| crystal | space group | case | theory | result |
|---|---|---|---|---|
| potassium tetratitanate (K2Ti4O9) | C2/m | [010] axis strained by +2.4%, remaining dimensions unchanged | HSE06 | mean nearest-neighbor separation 1.949 Å; shortest center-to-vertex distance in the K coordination polyhedron 2.721 Å; maximum first-shell bond length around potassium 3.589 Å |
| calcium iridium aluminum oxide CaIrAlO6 | P-31c | lattice fixed to that of BaIrAlO6 | r2SCAN | mean nearest-neighbor separation 2.000 Å; ⟨d_NN⟩ (Ca site, 6-fold coordination) 2.601 Å |